DFT results

monoclinic Ba<sub>2</sub>MoWO<sub>8</sub> [P2/c], 2/2 SL
functional: HSE06
volume: 16.9 Å³/atom